Calculated properties

dissociation of adsorbed HCOO into adsorbed HCO and O on Mo(321) by harmonic transition-state theory on r²SCAN+rVV10//rev-vdW-DF2 (remark: the same calculation in rev-vdW-DF2 missed its lab check on barriers) => log10(kf/s⁻¹) at 200 °C 8.9, log10(kf/s⁻¹) at 300 °C 9.5, log10(kf/s⁻¹) at 400 °C 10.0, log10 kb (s⁻¹ per site, unit coverages) at 300 °C -2.4